Computed values

PBEsol+DMFT run on cubic Rh-In compound RhIn2 (111) surface (Fm-3m, cubic), 7.2 Å film finished: highest long-lived on-site d-electron moment in the paramagnetic (PM) phase = 0.048 μB, largest equal-time local magnetic moment of any d shell = 1.113 μB, quasiparticle mass enhancement = 1.046
PBEsol+DMFT run on IrCoCuAl (F-43m), (110) surface, 6.2 Å film finished: highest long-lived on-site d-electron moment in the paramagnetic (PM) phase = 1.528 μB, largest equal-time local magnetic moment of any d shell = 1.792 μB, quasiparticle mass enhancement = 4.052
PBEsol+DMFT run on Fe3C (P6322), neutral O interstitial, 24-atom cell finished: highest long-lived on-site d-electron moment in the paramagnetic (PM) phase = 1.418 μB, largest equal-time local magnetic moment of any d shell = 2.176 μB
PBEsol+DMFT run on orthorhombic Mn-Co-Sn compound Mn2CoSn3 (Cmmm, orthorhombic), germanium at the tin position (Ge_Sn) (site 2 of 2), 1 in 18 finished: highest long-lived on-site d-electron moment in the paramagnetic (PM) phase = 2.414 μB, largest equal-time local magnetic moment of any d shell = 2.862 μB